Simulation summary

GaN(112̄0) clean surface, reaction GaCl3(g) → GaCl2* + Cl* (dissociative adsorption; GaCl2 goes to the Ga atom and Cl to the N atom) at two bonded surface atoms (bare Ga and bare N), 1.14 nm² surface cell by transition-state theory on r2SCAN+rVV10 (remark: this method missed its lab check on barriers; a lower path may exist; its electronic state is in doubt) -> log10 of the rate in s⁻¹ per unoccupied site for gas-phase reactant at 1 Torr crossing the barrier at 1100 °C 0.5, log10 of the rate constant in s⁻¹ from the adsorbed state at 700 °C -4.0, log10 of the rate constant in s⁻¹ from the adsorbed state at 900 °C -1.0, log10 of the rate constant in s⁻¹ from the adsorbed state at 1100 °C 1.1
decomposition of surface-bound SiOH to surface-bound OH and silicon adatom on Ru(101̄1) by harmonic transition-state theory on r2SCAN+rVV10//rev-vdW-DF2 (remark: the same calculation in rev-vdW-DF2 missed its lab check on barriers) -> log10 of the forward rate coefficient in s⁻¹ at 200 °C -2.3, log10 of the forward rate coefficient in s⁻¹ at 300 °C 0.2, log10 of the forward rate coefficient in s⁻¹ at 400 °C 1.9, log10 of the site-normalized backward rate constant in s⁻¹ at unit coverages, 300 °C 4.4
oxygen vacancy complexed with hydrogen in the vicinity of the interface of amorphous Al₂O₃ with bixbyite-type In₂O₃(001), a-Al₂O₃ side of interface 1, d = 5.2 Å by HSE06 hybrid DFT (remark: one site in one model; a nearby site is lower; a lower state of another sort isn't counted; a lower structure may be missing; the passivant doesn't stay bonded at the defect; includes a wider rearrangement of the stack; not checked against measurements) -> binding energy (positive if bound) relative to interstitial H 4.9 Å into the amorphous Al2O3 (Fermi level at the VBM of bixbyite In2O3) 3.27 eV
clean W(110), ordered monolayer of the phosphonic acid C10H6F17O3P (R-PO(OH)2 → RPO3* + H2, R = 1H,1H,2H,2H-perfluorodecyl), molecules packed at 2.36 per nm², 1 to a cell by rev-vdW-DF2 (remark: this kind of calculation missed its lab check; such tilts were far too large) -> angle between the chain axis and the surface normal 57 deg
gas-phase dissociation MoMe(CO)⁺ → MoMe + CO⁺ by ωB97M-V//ωB97X-D3(BJ) (remark: not checked against measurements) -> ΔE of dissociation at 0 K 8.34 eV
InGaZnO₄ in the amorphous phase, In atom (neighbours O at 2.10, 2.11, 2.14 and 2.14 Å; nearest metal In at 2.93 Å; 1.91 Å from the defect) at an O vacancy (charge +1; the missing O was bonded to 2 In and 1 Zn; nearest metals In at 1.9 Å, In at 1.9 Å, Zn at 2.9 Å, Zn at 3.4 Å and Ga at 3.6 Å) by HSE06 on r2SCAN geometries (remark: a learned potential made the glass; this form is never the stable one in HSE06) -> local s spin magnetization inside the PAW sphere 0.046 electrons, spin-up minus spin-down p occupancy of the atom's PAW sphere 0.078 electrons, l = 2 spin population in the atom's PAW augmentation sphere 0.015 electrons
SrZn₅ (Pnma, orthorhombic), crystal structure from r²SCAN, cell edges b, c, a in order of increasing length by HSE06 + Boltzmann transport with a constant mean free path (remark: the same calculation in r2SCAN missed its lab check) -> single-band carrier concentration at 295 K from the absolute value of the mean R_H 1.51 ×10²² cm⁻³, Hall mobility per nm of mean free path at 295 K 2.10 cm²/Vs
h-BN-like GaN with 4.17% B substitution on the cation sublattice, layers constrained to be planar, pinned to the wurtzite polymorph's (0001) surface mesh, biaxial in-plane strain of -3%, cation disorder from a single Ga₄₆B₂N₄₈ SQS by DFT-LDA (remark: not checked against measurements) -> a lattice parameter 3.033 Å, c 5.868 Å
gas-phase ligand exchange between PtCl₂(CO)₂ and SiH₂Cl₂ to form PtHCl(CO)₂ and SiHCl₃ by ωB97M-V//ωB97X-D3(BJ) (remark: not checked against measurements) -> enthalpy of activation at 298 K (singlet pathway, from separated reactants) 103.5 kJ/mol
InGaZnO4 (R3m) with Zr on 6.25% of the In sites (7.7×10²⁰ cm⁻³), crystal with Ga and Zn in separate layers, periodic array of neutral dopants, at the undoped r2SCAN lattice, no spin-orbit coupling by TASK on r2SCAN geometries (remark: not checked against measurements) -> Fermi level relative to the conduction band minimum in the rigid-band model of the undoped host with the same number of electrons 0.918 eV, rigid-band density of states at the Fermi level of the undoped host at the same electron concentration 1.5e+21 per eV per cm³
the aqueous cleavage of the Si-N bond of Si(NH2)2F-NHSiH3 (a cluster model of silicon nitride) by NH2O⁻, 3 further explicit waters, etchant at 1 mol/L, associative path by ωB97M-V/C-PCM//B3LYP-D4 (remark: this method missed its lab check) -> relative Gibbs energy of the pre-reactive complex (25 °C, separated reactants as zero) 20.3 kJ/mol, first transition-state free energy referenced to the reactants at infinite separation (silicon–oxygen bond formation, 25 °C) 37.3 kJ/mol, Gibbs free energy of the first intermediate (adduct) relative to the separated reactants at 25 °C -20.8 kJ/mol, relative Gibbs energy of TS2 (hydrogen transfer, 25 °C, separated reactants as zero) -4.7 kJ/mol, ΔG(IM2) relative to isolated reactants (adduct, T = 25 °C) -10.4 kJ/mol, Gibbs free energy of TS3 (Si-O bond formation) relative to the separated reactants at 25 °C 36.1 kJ/mol
tetragonal (P42/nmc) HfO2 with Al on 12.5% of the cation sites and Ta on 12.5% of the cation sites, stress-free, one quasi-random Hf24Al4Ta4O64 cell by r2SCAN meta-GGA (remark: the same calculation in r2SCAN+rVV10 missed its lab check; the tetragonal cell is distorted, and is tetragonal only on average) -> mean static dielectric constant at fixed strain 24.8, minimum principal value of the static relative permittivity tensor at fixed strain 16.3, intermediate principal value of the clamped static dielectric tensor 23.0, maximum principal static dielectric constant, strain-clamped 35.0
reaction MoCp(CO)2* → Mo(CO)2* + (Cp)* on Mo(110) precovered with 11.4 O per nm², surface cell area 1.75 nm² by optB88-vdW//rev-vdW-DF2 (remark: the same calculation in rev-vdW-DF2 missed its lab check on clean surfaces' barriers; the layer has a lower arrangement that the search missed; the barrier may be far too high, as the path may not begin at the reactant's lowest pose) -> activation energy from the adsorbed reactant 3.70 eV
ruthenium monoaluminide (RuAl) (Pm3̄m, cubic), substitutional manganese impurity at the ruthenium site by PBEsol + defect scattering theory (remark: not checked against measurements; the functionals differ widely) -> residual resistivity per atomic percent in the dilute limit 3.78 μΩ cm per at.%
monoclinic hafnium(IV) oxide (P2₁/c, monoclinic), defect pair of a substitutional carbon impurity at the oxygen site and a hydrogen interstitial, at the O site with 3 Hf neighbors (average distance 2.08 Å), spin moment 0 μB in the +3 charge state and 1 μB in the +2 charge state, with the +2 charge state in a metastable structure by r2SCAN meta-GGA (remark: it has rearranged away from the named sites; one charge is never the lowest (negative U); such energies were too low in their lab check) -> vertical optical transition energy for electron ionization at q = +2 1.93 eV
TaNiGe (Pnma), r2SCAN structure, axes b < a < c by r2SCAN + spin-orbit coupling + Boltzmann transport with a constant mean free path (remark: not checked against measurements) -> relative resistivity change in a transverse magnetic field (orbital effect, averaged over three axes, B times mean free path of 100 T nm) 2.2 %, relative resistivity change in a transverse magnetic field (orbital effect, averaged over three axes, B times mean free path of 1000 T nm) 49 %, three-axis-averaged longitudinal orbital magnetoresistance at Bλ = 100 T·nm 0.71 %, three-axis-averaged longitudinal orbital magnetoresistance at Bλ = 1000 T·nm 14 %